Relaxed structures from a DFT study of an As dangling bond (backed by one Al, one Ga and one In) near the interface of Al2O3 on As-terminated In0.5Ga0.5As(001)

They can include metastable forms and reference structures, such as a clean host or a free molecule. Learned potentials proposed many of the starting structures, and made any amorphous part.

A reaction's end (Al58As56Ga24H6In24O81), relaxed in r2SCAN:
249
Lattice="11.849 0 0 0 11.7451 0 -0.5169 -0.4714 31.2563" pbc="T T T"
As 0.932 0.736 0.227
As 7.945 2.07 0.238
As 4.139 4.708 0.206
As 8.123 7.743 0.26
As 10.66 4.844 0.405
H 5.247 5.733 0.392
As 0.683 6.51 0.499
As 3.477 9.358 0.638
As 9.61 9.703 0.638
In 11.813 2.761 1.564
In 5.802 8.724 1.557
Ga 2.658 11.473 1.605
Ga 8.531 0.008 1.746
In 5.729 2.945 1.687
Ga 2.633 5.719 1.907
Ga 9.015 5.945 1.862
In 11.702 8.618 1.887
As 4.117 1.307 3.013
As 10.095 1.391 3.108
As 7.399 4.422 3.112
As 4.198 7.194 3.183
As 7.265 10.176 3.21
As 1.429 4.117 3.3
As 1.408 10.139 3.306
As 10.149 7.29 3.515
Ga 8.704 2.838 4.575
In 5.671 11.672 4.641
Ga 2.863 2.728 4.676
In 5.731 5.724 4.694
Ga 2.824 8.646 4.676
In 11.601 11.628 4.669
In 11.734 5.65 4.778
Ga 8.667 8.757 4.768
As 1.439 1.299 6.128
As 7.339 1.37 6.077
As 4.144 10.158 6.143
As 4.186 4.206 6.163
As 10.038 4.234 6.159
As 1.472 7.19 6.165
As 7.303 7.234 6.163
As 10.056 10.186 6.202
Ga 8.688 -0.078 7.596
In 5.783 2.778 7.648
In 11.694 2.784 7.597
Ga 2.814 5.706 7.598
Ga 8.691 5.758 7.601
In 5.738 8.711 7.646
In 11.687 8.664 7.614
Ga 2.78 11.592 7.624
As 4.161 1.309 9.099
As 10.082 1.333 9.064
As 1.428 4.275 9.063
As 7.348 4.296 9.096
As 4.152 7.18 9.062
As 10.061 7.212 9.079
As 1.43 10.131 9.098
As 7.352 10.199 9.081
In -0.171 -0.127 10.547
Ga 2.797 2.813 10.524
Ga 8.742 2.818 10.511
In 11.644 5.711 10.537
Ga 2.793 8.622 10.534
Ga 8.716 8.729 10.543
In 5.773 -0.124 10.606
In 5.723 5.744 10.574
As 1.41 1.39 11.987
As 7.388 1.413 12.02
As 10.095 4.206 12.03
As 1.389 7.173 11.991
As 7.326 7.253 11.985
As 4.199 10.054 11.986
As 10.1 10.175 12.042
As 4.143 4.248 12.05
Ga 2.819 -0.147 13.298
Ga 8.68 5.729 13.355
Ga 8.785 -0.007 13.484
Ga 2.694 5.68 13.475
In -0.15 8.668 13.494
In -0.15 2.792 13.594
In 5.814 2.853 13.551
In 5.778 8.655 13.592
As 4.176 1.242 14.79
As 10.027 7.109 14.829
As 1.445 10.275 14.815
As 4.022 7.138 14.92
As 7.461 10.259 14.893
As 7.322 4.483 15.009
As 1.418 4.241 15.125
As 10.13 1.372 15.152
Ga 8.838 8.718 16.27
Ga 2.885 8.893 16.263
In 5.705 -0.174 16.372
Ga 2.802 2.515 16.399
Ga 8.722 3.046 16.425
In -0.272 5.785 16.474
In -0.089 -0.226 16.621
In 5.508 5.73 16.567
As 0.811 7.976 17.482
As 6.603 7.952 17.522
H 8.53 0.636 17.711
As 7.314 1.543 17.728
As 4.551 3.535 17.749
As 2.127 0.586 17.786
As 10.68 9.419 17.9
As 4.715 9.624 17.861
H 8.202 10.702 18.15
As 10.004 4.55 18.239
H 7.724 10.128 18.216
H 1.132 7.682 18.934
Al 2.999 3.954 19.44
O 9.63 -0.243 19.752
O 1.398 4.67 19.752
O 6.872 5.89 19.839
Al -0.174 3.756 19.862
Al 6.898 7.83 19.937
O -0.006 1.971 19.96
Al 8.632 5.717 19.976
Al 1.569 1.063 20.08
Al 7.453 1.779 20.165
O 4.489 0.35 20.343
O 6.911 9.577 20.295
O 8.767 7.487 20.405
Al 10.4 1.063 20.502
O 9.127 2.346 20.515
Al 8.323 10.662 20.479
O 2.738 2.505 20.649
O 3.808 5.156 20.569
Al 5.604 10.814 20.624
O 6.075 2.802 20.716
Al 4.483 1.961 20.787
O 7.114 0.177 20.859
Al 5.462 5.732 20.885
Al 2.117 5.844 21.043
O 5.427 7.495 21.095
O 1.132 -0.11 21.282
O 2.619 7.521 21.409
O 11.138 3.869 21.59
O 8.735 4.961 21.605
O 0.372 6.395 21.598
Al 9.836 8.255 21.662
O -0.313 8.899 21.844
O 9.127 9.886 21.865
Al 9.329 3.325 22.018
Al 4.128 8.314 22.016
O 4.708 10.033 22.02
O 10.488 0.76 22.283
O 6.232 5.126 22.416
Al 1.068 7.857 22.391
Al 0.648 10.408 22.368
O 4.399 2.661 22.513
Al 6.172 3.328 22.469
O 1.972 4.771 22.507
O 7.788 2.55 22.643
Al 0.17 4.997 22.631
Al 2.701 3.21 22.757
Al 7.918 5.903 22.922
O 9.282 7.166 22.988
O 1.925 9.4 23.037
Al 9.731 10.869 23.2
Al 11.403 1.853 23.346
O 1.233 2.421 23.315
Al 4.781 10.974 23.577
O 5.882 0.747 23.732
O 10.093 3.009 23.68
O 4.091 7.713 23.722
O 11.403 10.741 23.812
O 8.462 0.024 24.004
Al 7.464 1.481 24.016
O 3.526 0.513 24.12
O 1.224 7.298 24.091
O 7.085 7.065 24.224
O 6.113 3.145 24.317
O 11.436 5.173 24.32
Al 4.627 1.938 24.435
O 8.304 4.857 24.386
O 6.127 10.01 24.367
O 9.055 9.439 24.523
O 3.215 3.298 24.622
Al 8.807 7.718 24.623
Al 2.574 8.566 24.565
Al 5.389 7.183 24.782
Al 9.949 4.302 24.906
O 3.76 9.965 24.852
O -0.047 1.402 25.026
Al 7.712 10.445 24.954
Al 6.674 4.624 25.11
Al 1.517 2.386 25.218
O 5.112 5.477 25.267
Al 0.814 6.078 25.322
Al -0.141 -0.292 25.398
Al 3.013 -0.302 25.674
O 7.894 1.659 25.808
Al 3.599 4.613 25.811
O 2.474 5.897 25.94
O 1.347 10.734 25.934
O 9.569 6.957 25.957
Al 5.317 9.845 25.989
O 0.973 3.685 26.242
O 2.451 1.297 26.287
O 4.936 1.963 26.261
O 5.327 8.086 26.315
O 2.232 8.431 26.324
O 9.853 3.453 26.45
O 10.307 0.024 26.481
Al 9.526 1.659 26.597
O 7.109 10.251 26.592
Al 6.551 2.321 26.765
O 6.815 4.085 26.756
O 0.295 6.698 26.907
O 4.412 11.107 26.878
Al 10.585 7.537 27.244
O 11.143 9.236 27.265
Al 1.135 9.546 27.344
Al 3.497 2.028 27.538
O 3.51 3.848 27.452
Al 2.143 6.973 27.478
Al 1.099 3.651 27.98
Al 5.207 7.611 28.048
Al 10.62 10.809 27.99
O 3.835 6.518 28.248
Al 9.69 3.698 28.303
Al 7.688 10.008 28.256
O 9.379 1.921 28.369
O 6.897 2.011 28.43
Al 6.755 4.838 28.351
O 6.589 6.573 28.427
O 8.406 8.454 28.366
O 0.46 11.12 28.375
O 1.849 2.125 28.618
Al 4.748 11.209 28.644
O 11.35 4.095 28.686
O 1.682 5.285 28.702
O 1.77 8.435 28.665
O 9.046 11.103 28.723
O 8.463 4.902 28.765
O 10.34 6.747 28.837
O 4.701 9.15 28.78
O 4.451 1.329 28.902
Al 3.617 4.883 28.977
O 6.543 11.161 29.011
Al 8.44 6.851 29.098
Al 7.999 0.795 29.207
O 5.422 4.088 29.216
O 2.97 11.029 29.178
Al 1.548 0.451 29.348
Al -0.089 5.722 29.355
Al 3.057 9.267 29.584
Al 5.668 2.345 29.704
H 9.521 9.43 30.466

A reaction's end (Al58As56Ga24H6In24O81), relaxed in r2SCAN:
249
Lattice="11.849 0 0 0 11.7451 0 -0.5169 -0.4714 31.2563" pbc="T T T"
As 0.883 0.679 0.204
As 7.989 2.019 0.182
As 4.172 4.737 0.25
As 8.119 7.749 0.232
As 10.676 4.877 0.449
H 5.28 5.761 0.426
As 0.704 6.536 0.552
As 3.439 9.32 0.63
As 9.614 9.697 0.614
In 11.816 2.744 1.535
In 5.786 8.735 1.531
In 5.761 2.93 1.647
Ga 2.64 11.456 1.577
Ga 8.539 0.004 1.714
Ga 2.653 5.73 1.933
Ga 9.007 5.964 1.869
In 11.692 8.642 1.899
As 4.119 1.305 2.974
As 10.094 1.388 3.095
As 7.405 4.415 3.095
As 4.207 7.213 3.197
As 7.263 10.181 3.186
As 1.432 4.105 3.285
As 1.41 10.148 3.312
As 10.138 7.309 3.52
In 5.665 -0.068 4.612
Ga 8.708 2.84 4.56
Ga 2.873 2.722 4.652
In 5.74 5.721 4.677
Ga 2.823 8.655 4.678
In 11.6 11.639 4.659
In 11.733 5.649 4.75
Ga 8.656 8.775 4.761
As 1.444 1.303 6.113
As 7.327 1.38 6.061
As 4.19 4.208 6.144
As 10.036 4.243 6.142
As 4.144 10.173 6.135
As 1.464 7.192 6.153
As 7.302 7.238 6.15
As 10.05 10.201 6.193
Ga 8.681 -0.06 7.576
In 5.78 2.79 7.642
In 11.694 2.79 7.567
Ga 2.816 5.708 7.571
Ga 8.693 5.77 7.584
In 5.733 8.715 7.624
In 11.681 8.674 7.598
Ga 2.775 11.599 7.613
As 10.078 1.352 9.043
As 1.429 4.277 9.034
As 4.147 7.186 9.042
As 4.145 1.323 9.09
As 7.352 4.314 9.088
As 10.058 7.223 9.07
As 1.42 10.142 9.091
As 7.347 10.208 9.053
In 11.661 -0.111 10.53
Ga 2.77 2.817 10.514
Ga 8.754 2.842 10.497
In 11.655 5.714 10.5
Ga 2.784 8.622 10.512
Ga 8.707 8.749 10.519
In 5.767 -0.115 10.57
In 5.728 5.77 10.559
As 4.19 10.065 11.949
As 1.358 1.419 11.997
As 7.39 1.42 11.977
As 10.119 4.232 12.024
As 4.131 4.261 12.013
As 1.38 7.172 11.973
As 7.321 7.29 11.98
As 10.083 10.191 12.027
Ga 2.776 -0.156 13.238
Ga 8.728 5.79 13.323
Ga 2.693 5.678 13.446
Ga 8.763 0.01 13.463
In 5.803 2.857 13.481
In -0.185 8.652 13.46
In 5.775 8.712 13.585
In -0.19 2.816 13.66
As 4.2 1.195 14.689
As 1.442 10.229 14.753
As 7.377 4.463 14.899
As 4.015 7.154 14.873
As 9.995 7.175 14.868
As 7.456 10.316 14.919
As 10.042 1.366 15.193
As 1.439 4.278 15.156
Ga 2.881 8.881 16.249
Ga 2.834 2.443 16.273
Ga 8.802 8.804 16.349
In 5.665 -0.166 16.392
In 5.702 5.857 16.376
Ga 8.58 3.024 16.488
In 11.559 5.84 16.497
In -0.098 11.474 16.525
As 4.67 3.626 17.538
As 0.808 8.028 17.496
As 6.637 8.004 17.541
As 2.123 0.556 17.664
As 6.635 1.997 17.749
As 4.694 9.608 17.836
As 10.628 9.481 17.959
As 9.988 4.559 18.229
H 9.94 1.296 18.281
H 9.698 0.594 18.419
H 8.563 10.61 18.658
H 1.159 7.722 18.938
Al 3.103 3.881 19.426
O 1.501 4.662 19.668
O 0.018 2.068 19.834
Al -0.115 3.853 19.832
O 6.861 5.818 19.797
Al 1.545 1.071 19.93
Al 8.616 5.652 20.013
Al 6.904 7.78 19.961
Al 7.324 1.798 20.15
O 6.843 9.511 20.268
Al 8.362 10.535 20.289
O 4.498 0.262 20.421
O 2.796 2.395 20.39
O 8.997 2.397 20.399
Al 10.419 1.309 20.497
O 3.842 5.1 20.531
O 8.726 7.415 20.463
O 7.178 0.136 20.726
Al 5.664 10.772 20.668
O 9.917 11.431 20.69
O 5.934 2.724 20.821
Al 5.482 5.666 20.873
Al 4.377 1.828 20.976
Al 2.158 5.804 21.025
O 1.073 -0.072 21.137
O 5.446 7.42 21.098
O 2.657 7.492 21.382
O 0.422 6.388 21.535
O 11.167 3.913 21.552
O 8.691 4.88 21.619
Al 9.742 8.23 21.774
O 11.48 8.872 21.807
O 8.888 9.742 21.943
Al 4.17 8.268 22.005
O 4.736 9.979 22.038
Al 9.339 3.247 22.075
Al 0.605 10.426 22.213
O 10.373 1.421 22.314
Al 1.073 7.883 22.306
O 6.189 5.067 22.41
Al 6.131 3.276 22.538
O 1.947 4.732 22.5
Al 9.717 11.267 22.53
O 4.232 2.64 22.595
Al 0.13 5.058 22.631
O 7.772 2.504 22.674
Al 7.854 5.836 22.917
O 1.886 9.455 22.939
O 9.278 7.039 23.048
Al 2.66 3.291 23.103
O 11.275 11.005 23.469
Al 11.309 2.182 23.56
O 1.205 2.417 23.578
Al 4.8 10.949 23.571
O 5.878 0.755 23.658
O 4.072 7.694 23.711
O 8.534 -0.111 23.836
O 10.065 3.382 23.787
Al 7.521 1.328 23.961
O 1.258 7.363 24.019
O 3.538 0.494 24.154
O 7.018 7.065 24.19
O 6.005 3.156 24.34
O -0.319 5.269 24.343
O 6.173 10.025 24.347
O 8.169 4.895 24.432
Al 4.63 1.899 24.495
Al 2.561 8.614 24.489
Al 8.751 7.5 24.704
O 3.221 3.298 24.807
Al 5.357 7.185 24.797
O 3.77 9.947 24.809
O 9.078 9.135 24.936
Al 7.848 10.301 24.883
Al 9.889 4.684 25.085
Al -0.327 -0.347 25.184
O -0.349 1.481 25.198
Al 6.597 4.59 25.157
Al 0.844 6.215 25.286
Al 1.417 2.313 25.43
O 5.08 5.498 25.353
Al 2.97 -0.367 25.65
O 7.976 1.63 25.698
O 1.209 10.712 25.732
Al 3.6 4.626 25.942
O 9.637 6.518 25.91
O 2.441 5.882 25.965
Al 5.383 9.86 25.97
O 4.972 1.862 26.295
O 5.331 8.098 26.327
O 2.207 8.442 26.26
O 10.203 -0.137 26.375
O 2.426 1.2 26.36
Al 9.7 1.672 26.426
O 0.929 3.596 26.425
O 9.827 3.54 26.465
O 7.129 10.29 26.541
Al 6.627 2.231 26.71
O 6.781 4.009 26.779
O 0.294 6.717 26.892
O 4.371 11.024 26.879
Al 10.523 7.443 27.236
O 11.117 9.138 27.237
Al 1.078 9.518 27.252
O 3.539 3.795 27.529
Al 2.114 6.988 27.468
Al 3.529 1.962 27.579
Al 10.614 10.741 27.881
Al 5.179 7.568 28.044
Al 1.064 3.568 28.136
O 9.455 1.823 28.243
O 3.796 6.473 28.241
O 8.466 8.314 28.179
Al 7.736 9.912 28.161
Al 9.674 3.629 28.271
O 0.464 11.073 28.275
O 6.959 1.907 28.376
Al 6.734 4.768 28.371
O 6.556 6.512 28.434
O 1.752 8.431 28.61
Al 4.767 11.117 28.641
O 1.883 2.056 28.695
O 9.085 10.98 28.708
O 11.307 4.001 28.808
O 8.442 4.83 28.787
O 1.648 5.206 28.797
O 10.333 6.656 28.84
O 4.676 9.089 28.811
O 4.499 1.24 28.915
Al 3.576 4.85 29.031
O 6.579 11.036 28.977
Al 8.072 0.699 29.119
Al 8.433 6.772 29.082
O 2.968 10.988 29.191
Al 1.531 0.368 29.329
O 5.452 3.992 29.271
Al -0.131 5.64 29.443
Al 3.021 9.232 29.569
Al 5.745 2.246 29.66
H 9.538 9.422 30.447

A reaction's end (Al58As56Ga24H6In24O81), relaxed in r2SCAN:
249
Lattice="11.849 0 0 0 11.7451 0 -0.5169 -0.4714 31.2563" pbc="T T T"
As 0.929 0.74 0.228
As 7.942 2.072 0.239
As 4.135 4.711 0.207
As 8.118 7.744 0.261
As 10.655 4.846 0.405
H 5.244 5.735 0.393
As 0.678 6.511 0.5
As 3.474 9.36 0.639
As 9.604 9.704 0.64
In 11.807 2.763 1.565
In 5.797 8.724 1.559
Ga 2.654 11.476 1.606
Ga 8.525 0.01 1.747
In 5.726 2.947 1.687
Ga 2.629 5.72 1.908
Ga 9.011 5.947 1.863
In 11.698 8.62 1.888
As 4.113 1.31 3.014
As 10.089 1.393 3.109
As 7.395 4.424 3.113
As 4.193 7.196 3.185
As 7.26 10.178 3.212
As 1.424 4.119 3.3
As 1.403 10.141 3.307
As 10.144 7.293 3.516
In 5.667 -0.071 4.642
Ga 8.699 2.84 4.576
Ga 2.858 2.73 4.677
In 5.726 5.727 4.695
Ga 2.819 8.648 4.676
In 11.597 11.631 4.67
In 11.73 5.652 4.779
Ga 8.663 8.759 4.77
As 1.435 1.301 6.129
As 7.335 1.373 6.079
As 4.14 10.16 6.144
As 4.182 4.208 6.163
As 10.034 4.236 6.159
As 1.468 7.192 6.166
As 7.299 7.236 6.164
As 10.052 10.189 6.203
Ga 8.685 -0.075 7.597
In 5.779 2.781 7.649
In 11.69 2.786 7.598
Ga 2.81 5.709 7.598
Ga 8.687 5.76 7.602
In 5.734 8.714 7.647
In 11.683 8.667 7.615
Ga 2.776 11.595 7.625
As 4.158 1.311 9.1
As 10.078 1.335 9.065
As 1.425 4.277 9.064
As 7.345 4.299 9.097
As 4.149 7.183 9.063
As 10.058 7.214 9.08
As 1.427 10.134 9.099
As 7.349 10.201 9.082
In -0.174 -0.124 10.548
Ga 2.794 2.815 10.525
Ga 8.739 2.821 10.512
In 11.641 5.714 10.538
Ga 2.789 8.625 10.535
Ga 8.713 8.731 10.543
In 5.77 -0.121 10.607
In 5.72 5.747 10.575
As 1.407 1.392 11.988
As 7.385 1.415 12.021
As 10.093 4.208 12.031
As 1.386 7.176 11.992
As 7.323 7.255 11.986
As 4.196 10.056 11.987
As 10.098 10.177 12.043
As 4.141 4.25 12.051
Ga 2.817 -0.145 13.299
Ga 8.677 5.731 13.356
Ga 8.783 -0.005 13.485
Ga 2.692 5.683 13.475
In -0.153 8.67 13.495
In -0.152 2.794 13.595
In 5.812 2.855 13.552
In 5.775 8.657 13.593
As 4.174 1.244 14.791
As 10.025 7.111 14.83
As 1.444 10.276 14.815
As 4.02 7.139 14.922
As 7.459 10.261 14.894
As 7.32 4.485 15.01
As 1.416 4.242 15.126
As 10.129 1.374 15.152
Ga 8.836 8.719 16.271
Ga 2.884 8.894 16.264
In 5.703 -0.171 16.373
Ga 2.8 2.516 16.4
Ga 8.721 3.048 16.425
In 11.575 5.787 16.475
In -0.09 -0.224 16.622
In 5.506 5.731 16.569
As 0.809 7.977 17.482
As 6.601 7.952 17.523
H 8.53 0.637 17.715
As 7.314 1.544 17.73
As 2.126 0.586 17.786
As 4.55 3.534 17.751
As 10.678 9.421 17.901
As 4.714 9.625 17.861
As 10.003 4.55 18.24
H 7.724 10.131 18.224
H 8.198 10.707 18.152
H 1.13 7.683 18.934
Al 2.998 3.955 19.442
O 9.631 -0.244 19.753
O 1.397 4.671 19.753
O 6.87 5.89 19.839
Al -0.175 3.756 19.863
Al 6.897 7.831 19.938
O -0.007 1.971 19.961
Al 8.631 5.717 19.977
Al 1.568 1.064 20.081
Al 7.452 1.78 20.166
O 4.488 0.35 20.344
O 6.91 9.577 20.297
O 8.766 7.487 20.406
Al 10.399 1.063 20.503
O 9.126 2.346 20.516
Al 8.322 10.662 20.479
O 3.807 5.157 20.57
Al 5.603 10.814 20.624
O 2.736 2.505 20.65
O 6.074 2.803 20.717
Al 4.481 1.962 20.788
O 7.114 0.177 20.858
Al 5.461 5.732 20.886
Al 2.116 5.844 21.044
O 5.425 7.495 21.096
O 1.131 -0.11 21.282
O 2.617 7.522 21.41
O 11.137 3.869 21.591
O 8.734 4.962 21.606
O 0.37 6.396 21.599
Al 9.834 8.256 21.663
O -0.314 8.9 21.845
O 9.125 9.886 21.866
Al 9.328 3.325 22.018
Al 4.127 8.314 22.017
O 4.707 10.033 22.021
O 10.488 0.76 22.284
O 6.231 5.127 22.416
Al 1.067 7.857 22.392
Al 0.647 10.408 22.369
O 4.398 2.662 22.514
Al 6.17 3.328 22.469
O 1.97 4.771 22.508
O 7.787 2.55 22.643
Al 0.168 4.998 22.631
Al 2.7 3.21 22.758
Al 7.917 5.903 22.923
O 9.282 7.166 22.989
O 1.923 9.4 23.038
Al 9.729 10.869 23.201
Al 11.402 1.854 23.348
O 1.232 2.421 23.316
Al 4.78 10.974 23.578
O 5.881 0.747 23.733
O 10.091 3.01 23.681
O 4.09 7.714 23.722
O 11.402 10.741 23.813
O 8.461 0.024 24.005
Al 7.463 1.482 24.016
O 3.524 0.513 24.12
O 1.223 7.298 24.092
O 7.084 7.066 24.224
O 6.112 3.145 24.318
O 11.434 5.174 24.32
Al 4.626 1.938 24.435
O 8.303 4.858 24.387
O 6.126 10.01 24.368
O 9.054 9.439 24.525
O 3.214 3.299 24.623
Al 8.805 7.719 24.624
Al 2.573 8.566 24.566
Al 5.388 7.183 24.783
Al 9.947 4.303 24.907
O 3.759 9.965 24.853
O -0.049 1.403 25.027
Al 7.711 10.445 24.955
Al 6.673 4.624 25.11
Al 1.515 2.387 25.219
O 5.111 5.477 25.268
Al 0.813 6.077 25.323
Al -0.143 -0.292 25.399
Al 3.012 -0.302 25.674
O 7.893 1.659 25.809
Al 3.598 4.613 25.812
O 2.474 5.898 25.941
O 1.346 10.735 25.935
O 9.567 6.958 25.958
Al 5.315 9.846 25.99
O 0.972 3.687 26.242
O 2.45 1.298 26.287
O 4.935 1.963 26.261
O 5.325 8.087 26.316
O 2.231 8.432 26.325
O 10.305 0.024 26.481
O 9.852 3.454 26.451
Al 9.525 1.659 26.598
O 7.107 10.251 26.593
Al 6.55 2.321 26.766
O 6.814 4.085 26.756
O 0.294 6.699 26.908
O 4.411 11.108 26.879
Al 10.584 7.537 27.244
O 11.142 9.237 27.266
Al 1.134 9.547 27.345
Al 3.496 2.029 27.539
O 3.509 3.849 27.453
Al 2.142 6.974 27.479
Al 1.098 3.652 27.981
Al 5.205 7.611 28.049
Al 10.619 10.809 27.991
O 3.833 6.519 28.249
Al 9.688 3.699 28.303
Al 7.687 10.009 28.258
O 9.377 1.921 28.37
O 6.895 2.012 28.43
Al 6.754 4.838 28.352
O 6.588 6.574 28.427
O 8.404 8.454 28.367
O 0.458 11.12 28.376
O 1.847 2.126 28.619
Al 4.747 11.21 28.645
O 11.348 4.095 28.687
O 1.68 5.285 28.703
O 1.768 8.436 28.666
O 9.045 11.104 28.724
O 8.461 4.902 28.765
O 10.339 6.748 28.838
O 4.699 9.151 28.781
O 4.45 1.33 28.903
Al 3.615 4.884 28.978
O 6.542 11.162 29.012
Al 8.439 6.852 29.099
Al 7.998 0.796 29.208
O 5.421 4.088 29.218
O 2.968 11.03 29.179
Al 1.546 0.452 29.348
Al -0.091 5.723 29.357
Al 3.055 9.268 29.585
Al 5.666 2.346 29.705
H 9.515 9.432 30.468

A reaction's end (Al58As56Ga24H6In24O81), relaxed in r2SCAN:
249
Lattice="11.849 0 0 0 11.7451 0 -0.5169 -0.4714 31.2563" pbc="T T T"
As 0.931 0.739 0.228
As 7.944 2.071 0.239
As 4.137 4.71 0.207
As 8.122 7.744 0.261
As 10.658 4.845 0.406
H 5.246 5.736 0.391
As 0.68 6.511 0.498
As 3.476 9.361 0.639
As 9.608 9.705 0.638
In 11.81 2.763 1.565
In 5.799 8.724 1.559
Ga 2.656 11.476 1.606
Ga 8.529 0.009 1.747
In 5.728 2.947 1.688
Ga 2.631 5.72 1.907
Ga 9.013 5.947 1.863
In 11.701 8.62 1.888
As 4.115 1.31 3.014
As 10.092 1.393 3.109
As 7.397 4.424 3.113
As 4.195 7.196 3.184
As 7.263 10.178 3.211
As 1.426 4.119 3.3
As 1.405 10.141 3.307
As 10.146 7.292 3.516
Ga 8.701 2.84 4.576
In 5.669 11.674 4.642
Ga 2.86 2.73 4.677
In 5.728 5.726 4.695
Ga 2.821 8.648 4.676
In 11.599 11.631 4.67
In 11.732 5.652 4.779
Ga 8.665 8.759 4.769
As 1.436 1.301 6.128
As 7.337 1.372 6.078
As 4.142 10.16 6.143
As 4.184 4.208 6.163
As 10.036 4.236 6.159
As 1.47 7.192 6.166
As 7.301 7.236 6.164
As 10.053 10.188 6.202
Ga 8.686 -0.075 7.597
In 5.781 2.78 7.648
In 11.691 2.786 7.598
Ga 2.811 5.709 7.598
Ga 8.688 5.76 7.602
In 5.736 8.713 7.647
In 11.685 8.667 7.615
Ga 2.777 11.594 7.624
As 4.159 1.311 9.099
As 10.079 1.335 9.064
As 1.426 4.277 9.064
As 7.346 4.299 9.097
As 4.15 7.183 9.063
As 10.059 7.215 9.08
As 1.428 10.134 9.098
As 7.35 10.201 9.082
In -0.173 -0.125 10.548
Ga 2.795 2.815 10.525
Ga 8.739 2.821 10.512
In 11.641 5.714 10.538
Ga 2.79 8.625 10.534
Ga 8.714 8.731 10.543
In 5.771 -0.121 10.607
In 5.721 5.747 10.574
As 1.408 1.393 11.987
As 7.386 1.415 12.02
As 10.093 4.208 12.03
As 1.386 7.176 11.992
As 7.324 7.255 11.986
As 4.197 10.057 11.987
As 10.098 10.177 12.042
As 4.141 4.25 12.051
Ga 2.817 -0.145 13.299
Ga 8.678 5.731 13.356
Ga 8.783 -0.005 13.485
Ga 2.692 5.683 13.475
In -0.152 8.671 13.494
In -0.152 2.794 13.595
In 5.812 2.855 13.552
In 5.776 8.658 13.592
As 4.174 1.244 14.791
As 10.025 7.112 14.83
As 1.443 10.277 14.815
As 4.02 7.14 14.921
As 7.459 10.261 14.894
As 7.321 4.485 15.01
As 1.417 4.243 15.125
As 10.128 1.374 15.152
Ga 8.835 8.72 16.27
Ga 2.883 8.894 16.263
In 5.701 -0.173 16.373
Ga 2.8 2.517 16.4
Ga 8.72 3.047 16.426
In 11.575 5.787 16.475
In -0.091 -0.223 16.622
In 5.506 5.732 16.567
As 0.808 7.978 17.482
As 6.6 7.954 17.522
H 8.528 0.635 17.711
As 7.312 1.543 17.729
As 2.126 0.587 17.786
As 4.551 3.536 17.75
As 10.677 9.422 17.9
As 4.711 9.624 17.862
H 8.196 10.706 18.147
As 10.003 4.55 18.239
H 7.725 10.128 18.221
H 1.129 7.683 18.934
Al 2.998 3.955 19.441
O 9.631 -0.242 19.753
O 1.397 4.671 19.753
O 6.871 5.891 19.839
Al -0.175 3.757 19.863
Al 6.897 7.832 19.937
O -0.007 1.972 19.961
Al 8.631 5.717 19.977
Al 1.568 1.064 20.08
Al 7.453 1.78 20.166
O 4.49 0.351 20.343
O 6.91 9.578 20.295
O 8.766 7.488 20.405
Al 10.399 1.064 20.503
O 9.126 2.347 20.516
Al 8.323 10.662 20.479
O 2.737 2.505 20.648
O 3.807 5.157 20.569
Al 5.605 10.815 20.626
O 6.075 2.803 20.717
Al 4.482 1.963 20.787
O 7.115 0.177 20.861
Al 5.462 5.733 20.885
Al 2.117 5.844 21.044
O 5.426 7.495 21.096
O 1.131 -0.109 21.282
O 2.618 7.522 21.41
O 11.137 3.87 21.591
O 8.734 4.962 21.606
O 0.371 6.396 21.599
Al 9.835 8.256 21.662
O -0.313 8.9 21.844
O 9.126 9.887 21.866
Al 9.328 3.326 22.019
Al 4.127 8.315 22.016
O 4.708 10.033 22.021
O 10.488 0.761 22.284
O 6.231 5.127 22.416
Al 1.068 7.857 22.392
Al 0.648 10.408 22.368
O 4.398 2.662 22.513
Al 6.171 3.328 22.469
O 1.971 4.771 22.508
O 7.788 2.55 22.644
Al 0.169 4.998 22.632
Al 2.701 3.211 22.76
Al 7.917 5.903 22.923
O 9.282 7.166 22.988
O 1.924 9.401 23.037
Al 9.73 10.87 23.2
Al 11.402 1.854 23.348
O 1.233 2.421 23.317
Al 4.78 10.975 23.578
O 5.881 0.747 23.733
O 10.091 3.01 23.681
O 4.09 7.714 23.722
O 11.402 10.741 23.813
O 8.461 0.025 24.005
Al 7.463 1.482 24.016
O 3.525 0.513 24.121
O 1.224 7.298 24.092
O 7.084 7.067 24.224
O 6.112 3.145 24.318
O 11.435 5.174 24.321
Al 4.627 1.938 24.436
O 8.303 4.858 24.387
O 6.127 10.011 24.368
O 9.054 9.439 24.524
O 3.215 3.298 24.623
Al 8.806 7.719 24.624
Al 2.573 8.566 24.565
Al 5.389 7.183 24.782
Al 9.948 4.303 24.908
O 3.76 9.965 24.853
O -0.048 1.402 25.027
Al 7.712 10.445 24.955
Al 6.673 4.623 25.111
Al 1.515 2.386 25.219
O 5.112 5.477 25.267
Al 0.813 6.078 25.323
Al -0.142 -0.292 25.398
Al 3.013 -0.302 25.674
O 7.893 1.659 25.809
Al 3.599 4.613 25.812
O 2.474 5.898 25.941
O 1.346 10.734 25.934
O 9.568 6.957 25.957
Al 5.316 9.846 25.99
O 0.972 3.685 26.243
O 2.45 1.297 26.288
O 4.936 1.963 26.261
O 5.326 8.087 26.315
O 2.232 8.432 26.325
O 10.306 0.024 26.481
O 9.852 3.454 26.451
Al 9.526 1.659 26.598
O 7.108 10.251 26.593
Al 6.551 2.321 26.766
O 6.814 4.085 26.757
O 0.294 6.699 26.908
O 4.412 11.107 26.878
Al 10.583 7.537 27.244
O 11.142 9.237 27.265
Al 1.135 9.546 27.344
Al 3.497 2.028 27.539
O 3.51 3.849 27.452
Al 2.143 6.973 27.479
Al 1.099 3.651 27.982
Al 5.206 7.611 28.049
Al 10.62 10.81 27.99
O 3.834 6.518 28.248
Al 9.689 3.698 28.304
Al 7.688 10.008 28.257
O 9.378 1.921 28.37
O 6.896 2.011 28.431
Al 6.754 4.838 28.352
O 6.589 6.574 28.428
O 8.405 8.454 28.366
O 0.459 11.12 28.375
O 1.848 2.125 28.619
Al 4.747 11.209 28.645
O 11.349 4.095 28.688
O 1.681 5.285 28.703
O 1.769 8.435 28.665
O 9.046 11.103 28.724
O 8.462 4.902 28.766
O 10.339 6.748 28.837
O 4.7 9.15 28.781
O 4.45 1.329 28.903
Al 3.616 4.883 28.978
O 6.543 11.161 29.012
Al 8.439 6.851 29.099
Al 7.998 0.796 29.208
O 5.422 4.088 29.218
O 2.969 11.029 29.178
Al 1.547 0.451 29.348
Al -0.089 5.723 29.355
Al 3.056 9.267 29.585
Al 5.667 2.345 29.705
H 9.519 9.431 30.466
